Computed values

When a surface Rh atom (bonded to H and 9 Rh; level with the adsorbate-free surface's top heavy atom; one of 3 alike) beside adsorbed atomic H on bare Rh(111) surface (coverage 1.01 per nm²) is calculated with r2SCAN ΔSCF on r2SCAN+rVV10 geometries, the E_B(Rh 3d5/2) (E_F = 0, calibrated to one experimental line) is 306.81 eV, the Rh 3d5/2 BE shift from the substrate signal is -0.41 eV, the initial-state part of BE(Rh 3d5/2) − BE(substrate Rh 3d5/2) is -0.46 eV and the relaxation contribution to the Rh 3d5/2 chemical shift with respect to the substrate peak is 0.05 eV.